HSE06 on r2SCAN geometries predicts that a Zn atom (neighbours O at 1.87, 1.88 and 1.92 Å; nearest metal In at 3.02 Å; 2.2 Å from the defect) at an O vacancy (charge +2; the missing O was bonded to 1 In, 1 Ga and 1 Zn; nearest metals In at 2.2 Å, Zn at 2.2 Å, Ga at 2.8 Å, Zn at 3.1 Å and In at 3.5 Å) in low-density amorphous InGaZnO₄ (5.24 g/cm³) (remark: such values missed their lab check; a learned potential made the glass; includes a lasting rearrangement of the glass) has a nuclear quadrupole coupling constant C_Q of ⁶⁷Zn of 48.4 MHz and a quadrupolar asymmetry parameter η_Q of 0.52. DD-PBE0 on HSE06 geometries predicts that a N antisite on the Ga site in wurtzite GaN (charge +1, spin 1/2, about C3v symmetry, nucleus: Ga with 4 N at 1.91 to 2.04 Å, 2.91 Å from the atom with the most spin, mean of 3 alike) has a ⁶⁹Ga quadrupolar coupling constant C_Q of 27.8 MHz and a Voronoi spin population of the atom of 0.016 electrons. DFT-HSE06 predicts that In on Ta's site in ferroelectric LiTaO3 (R3c) (remark: the host's gap is unsure) has a (+4/+3) charge transition level above the VBM of 0.61 eV, a (+4/+3) charge transition level below the CBM of 4.88 eV, a (+3/+2) charge transition level above the VBM of 1.09 eV, a (+3/+2) charge transition level below the CBM of 4.39 eV, a (+2/-2) charge transition level above the VBM of 1.27 eV and a (+2/-2) charge transition level below the CBM of 4.21 eV. rev-vdW-DF2 gives CO2 adsorbed on Co/Si-terminated CoSi2(110) (remark: this method missed its lab check) an E_ads (negative if bound) of -0.69 eV and a formation energy relative to H₂O(g), CH₄(g) and H₂(g) of 1.30 eV. r2SCAN on r2SCAN+rVV10 geometries predicts that a C atom (bonded to H, O and 2 C) of intact adsorbed AlMe2(OiPr) on bare α-Al2O3(0001) (coverage 0.73 per nm²) (remark: at best metastable, as a reacted form is lower) has an atoms-in-molecules (AIM) charge on C in the ground state of 0.52 e, a C Bader charge (core-hole state, incl. hole charge) of -0.56 e and a screening electrons gained by the adsorbate with the core hole (Bader count, which overstates charge transfer) of 0.12. DFT-r2SCAN predicts that a complex of a Mg atom occupying a Si lattice site and a Sn atom occupying a Si lattice site in alpha-quartz SiO₂ (net spin 1 μB at charge -1 and 0 μB at charge -2, in a metastable form at charge -2) (remark: such values missed their lab check) has a 0 K emission peak width (FWHM) for capture of a CBM electron by the -1 charge state of 0.65 eV and a 0 K emission peak width (FWHM) for capture of a VBM hole by the -2 charge state of 0.50 eV. DD-PBE0 on HSE06 geometries gives a Cl atom occupying a N lattice site in wurtzite AlN (P6₃mc) (charge -1, spin 1/2, about Cs symmetry) a combined contribution of all aluminum atoms to the net spin magnetisation of 0.67 electrons, a combined contribution of all chlorine atoms to the net spin magnetisation of 0.07 electrons and a combined contribution of all nitrogen atoms to the net spin magnetisation of 0.26 electrons. HSE06-D3(BJ)//r2SCAN+rVV10 gives the reaction [C4H7O2]* + Ru(tmm)(CO)3 → [C4H7O2]Ru(tmm)(CO)2* + CO (Ru(tmm)(CO)3 = tricarbonyl(trimethylenemethane)ruthenium) at a full inhibitor layer of butanoic acid (bound by nPrCOOH + NH2* → C4H7O2* + NH3; 4.3 per nm²), less one molecule per cell, on amorphous Si₃N₄ surface with 4.3 NH₂ nm⁻² and 4.3 NH nm⁻² (1.16 nm² cell) (remark: not checked against measurements; an unconfirmed saddle; its edge-sharing tetrahedra may be unusually reactive; one patch of a glass that a learned potential made; the slab has a lower form) a transition-state level, with the zero of energy at the separated reactants of 1.63 eV and a ΔE‡ (from the adsorbed state) of 2.24 eV. BEEF-vdW on rev-vdW-DF2 geometries predicts that an ordered monolayer of the carboxylic acid C7H5F9O2 (R-COOH → RCOO* + H*, R = 1H,1H,2H,2H-perfluorohexyl, H* on a surface anion) on clean (111) facet of Cu₂O (3.23 molecules per nm², 1 per cell) (remark: this kind of calculation missed its lab check; such changes were mostly too negative; a non-stoichiometric surface may be more stable; protons moved, so the layer isn't quite the equation's product; includes a rearrangement of the surface) has a ΔΦ (vacuum level shift, no band bending) of 0.35 eV. r2SCAN+rVV10//rev-vdW-DF2 predicts that the reaction Rh(cod)(Cp)* → Rh(Cp)* + cod* on Rh(111) (cod: 1,5-cyclooctadiene) (remark: the same calculation in rev-vdW-DF2 missed its lab check; DFT didn't follow the whole path; the slab's lower magnetic state isn't used) has an E_a from the adsorbed reactant of 1.81 eV and a saddle-point energy with respect to the gaseous reactant of -0.12 eV. scalar-relativistic r2SCAN predicts that the Ga–Sn pair (neutral atoms, isolated) (lowest electronic state found, relative to the separate atoms) (remark: not checked against measurements) has an interatomic potential at 0.7 Å of 729.3 eV, an interatomic potential at 0.8 Å of 449.7 eV, an interatomic potential at 0.9 Å of 279.0 eV, an interatomic potential at 1 Å of 171.8 eV, an interatomic potential at 1.1 Å of 106.6 eV and an interatomic potential at 1.2 Å of 67.09 eV. DFT-r2SCAN predicts that an O atom (neighbours In at 2.12 Å (which has 5 O), In at 2.15 Å (5 O), In at 2.20 Å (5 O), In at 2.27 Å (6 O)) in amorphous In-Ga oxide (In:Ga = 3:1) (defect-free, quenched sample 4) (remark: not checked against measurements; a learned potential made the glass) has an O 1s binding energy shift without final-state effects, relative to the O average in the defect-free film of 0.46 eV.